At the GGA-PBEsol level, YCuGa5 in P4/mmm shows an elastic constant C33 of 125.1 GPa, an elastic constant C44 of 26.38 GPa, a Poisson's ratio (Hill average) of 0.322, a longitudinal speed of sound in a polycrystal of 4.292 km/s, a transverse speed of sound in a polycrystal of 2.198 km/s and an elastic Debye temperature of 282.3 K.